half-Heusler CoHfSb [F-43m] by HSE → computed smallest valence-to-conduction band separation at the same k-point 2.49 eV
HfCr3MgN5 [P21/m] by r²SCAN → computed smallest valence-to-conduction band separation at the same k-point 1.14 eV